{"formula": "tetragonal La₂Sb", "sg": "I4/mmm, no. 139", "case": "(100) facet, 9.3 Å thick film", "xc": "revPBE", "work function Φ [eV]": 1.88}
{"formula": "ZrB₂", "case": "(112̄0)-cut slab, roughly 8 Å in thickness, outermost Zr sites occupied by Hf", "xc": "rev-vdW-DF2", "work function Φ [eV]": 4.56}
{"formula": "Ta2NbCN2", "sg": "Amm2", "case": "(010) surface, 13.7 Å film", "xc": "DFT (r2SCAN)", "work function Φ [eV]": 4.53}
{"formula": "Ru2Al3", "sg": "I4/mmm", "case": "(001) surface, 21.4 Å film", "xc": "DFT (LDA)", "work function Φ [eV]": 3.43}